DFT results

We ran r2SCAN on substitutional Re on the Ti site in C11b Ti2Pd (1 out of 18) and found that its substitution energy is 0.96 eV.
When substitutional Sb on the P site in scandium zirconium phosphide (ScZr2P) (Cmcm) (1 out of 6) is calculated with PBEsol, the density of states within about 0.4 eV of the Fermi level is 0.896 states/eV per atom.
We ran PBEsol on a (11-20) slab of ordered Cd0.5Zn0.5Se (R3m) (8.3 Å slab) and found that its ionization energy is 5.71 eV.
We ran r2SCAN on Ca2MgZnN (P4/mmm) (remark: doubtful: the cell and its end members may not have kept one structure) and found that its energy of mixing from Ca3ZnN and Mg3ZnN in the Pm-3m structure is 0.483 meV/atom.
When substitutional Sn on the Al site (10-fold site) in intermetallic LaAl (Cmcm) (1 out of 16) is calculated with r2SCAN, the lattice constant a is 9.486 Å, the lattice constant b is 7.815 Å, the lattice constant c is 5.785 Å, the mean distance from the doped site to its 2 nearest neighbours is 2.880 Å and the change in volume per atom is 0.851 %.
When Ga2NAs (Pm) is calculated with HISS, the density of states within about 0.4 eV of the Fermi level is 0.046 states/eV per atom.
We ran HSE06 on Ge15SbS2Se12Te2 (Cm) and found that its calculated widest gap near the Fermi level is 0.907 eV and its calculated gap between filled and empty levels is 0.000 eV.
We ran HISS on the (0001) surface of BiF3 (P-3c1) (7.2 Å film) and found that its calculated band gap is 6.84 eV.
When ZnCdSiF8 (Cm) is calculated with LDA (remark: doubtful: it includes the strain energy of another functional's geometry), the energy of mixing from Zn2SiF8 and Cd2SiF8 in the C2/m structure is 8.810 meV/atom.
When substitutional Sb on the Si site (site 3 of 5) in vanadium cobalt nickel silicide (VCoNi3Si7) (Amm2) (1 out of 14) is calculated with r2SCAN+SOC, the substitution energy is 1.90 eV.
When a (11-20) slab of yttrium indium phosphide (Y2InP) (R-3m) (3.9 Å slab) is calculated with r2SCAN+SOC, the surface energy is 1.16 J/m2.
When intermetallic Y3Au5 (P-62m) is calculated with PBEsol, the bulk modulus is 105 GPa.
When Pb4CdS3Te2 (C2/m) is calculated with HSE06, the lattice constant a is 7.439 Å, the lattice constant b is 4.297 Å, the lattice constant c is 17.76 Å, the density is 7.635 g/cm³, the mean distance to the nearest neighbour is 2.986 Å and the mean distance from S to its 6 nearest neighbours is 2.944 Å.
When intermetallic V3Cr4 (R3m) is calculated with SevenNet-l3i5 (machine-learned potential), the energy of formation is -0.14 eV/atom.
We ran HSE12 on AgInPtO4 (Imma) and found that its calculated widest gap near the Fermi level is 2.463 eV and its calculated gap between filled and empty levels is 2.463 eV.
When Hf substituting for Ti (site 6 of 6) in Ti2CN (P3m1) (1 in 24) is calculated with vdW-DF3-opt2, the density of states within about 0.4 eV of the Fermi level is 0.317 states/eV per atom.
When titanium arsenide (Ti4As3) (I-43d) is calculated with rSCAN, the density of states within about 0.4 eV of the Fermi level is 0.783 states/eV per atom.
We ran PBEsol on a neutral Zr-on-Pd antisite (site 2 of 5) in ZrPd14In (P4/mmm) (32-atom cell) and found that its density of states within about 0.4 eV of the Fermi level is 0.900 states/eV per atom.
When substitutional Ti on the Sc site in lithium scandium ruthenium oxide (LiSc2RuO6) (P2_1/c) (1 out of 8) is calculated with HSE06 (remark: not the ground state), the calculated gap between filled and empty levels is 1.249 eV, the net spin moment of the cell is 11 μB and the largest spin moment on one atom is 1.815 μB.
When intermetallic Nb3Ir (Pm-3n) is calculated with MS-B86bl, the density of states within about 0.4 eV of the Fermi level is 0.734 states/eV per atom.
When a (100) slab of orthorhombic GdNiO3 (5.5 Å slab) is calculated with r2SCAN, the largest spin moment on one atom is 6.909 μB.
When ordered LaAs0.5Sb0.5 (P6_3/mmc) is calculated with r2SCAN+D3(BJ)-ATM, the density of states within about 0.4 eV of the Fermi level is 0.161 states/eV per atom.
When Ba5In2Sn (Fmmm) is calculated with r2SCAN+SOC, the density of states within about 0.4 eV of the Fermi level is 0.948 states/eV per atom.
When substitutional Al on the Ga site (8-fold site) in intermetallic Y2Pt4NiGa3 (C222) (1 out of 9) is calculated with r2SCAN+SOC, the density of states within about 0.4 eV of the Fermi level is 0.518 states/eV per atom.
When Sn4As3S (Cmmm) is calculated with r2SCAN, the lattice constant a is 8.121 Å, the lattice constant b is 11.56 Å, the lattice constant c is 4.063 Å, the density is 6.372 g/cm³, the mean distance to the nearest neighbour is 2.861 Å and the mean distance from S to its 6 nearest neighbours is 2.901 Å.
We ran r2SCAN on the (010) surface of BaVS3 (Cmc21) (11.4 Å film) (remark: doubtful: this method may have relaxed the cell to another structure than the given one) and found that its electron affinity is 3.25 eV.
When a (11-20) slab of hafnium gallium nitride (Hf2GaN) (R-3m) (9.5 Å slab) is calculated with optB86b-vdW, the work function is 3.62 eV.
When the (001) surface of Pt2Ni5 (I4/mmm) (12.0 Å film) is calculated with PBEsol, the density of states within about 0.2 eV of the Fermi level is 1.620 states/eV per atom, the spin polarisation near the Fermi level is -59.54 % and the largest spin moment on one atom is 0.706 μB.
When neutral Mg on the Ca site (next to 3 Ag, 6 Ca and 5 Mg) in intermetallic Ca3Mg2Ag (C2/m) (36-atom supercell, referenced to the pure elements) is calculated with r2SCAN+rVV10, the defect formation energy is 0.35 eV.
We ran PET-OMAD-S (machine-learned potential) on a (001) slab of intermetallic ScIrGa2 (P2_1/m) (14.4 Å slab) and found that its surface energy is 1.15 J/m2.
We ran r2SCAN on a neutral Zn vacancy in francium zinc telluride (Fr2ZnTe2) (C2/c) (30 atoms per supercell) and found that its net spin moment of the cell is 2 μB and its largest spin moment on one atom is 0.264 μB.
When the (100) surface of ZrTiSi2 (Pmn21) (5.6 Å film) is calculated with LDA (remark: doubtful: it includes the strain energy of another functional's geometry), the surface energy is 2.20 J/m2.